Crystal; Space group; System; Method; Strain energy E_s [meV atom⁻¹]; Half-trace of the in-plane stress tensor (compression negative) [GPa]
Au5Pt; Cmmm; -3.6% (100) biaxial strain; SevenNet-l3i5 (machine-learned potential); 15.49; -4.493